DFT (PBEsol) predicts that trigonal W₂MoO₉ in P3̄m1 ((0001)-plane biaxial strain: +0.75%) has a calculated band gap of 0.3 eV.
Experimentally, SnO2 (P42/mnm) has a band gap of 3.7 eV (n-type). PBE+D3(BJ) gives hexagonal SnO₂ in P6₃mc a calculated band gap of 1.6 eV.
DFT-LDA predicts that hexagonal YZn₅ in P6/mmm has a calculated band gap of 0.0 eV.
HSE06@PBE predicts that pyrite-type CdS2 in Pa-3 (+3% uniaxial strain along [111]) has a calculated band gap of 2.0 eV.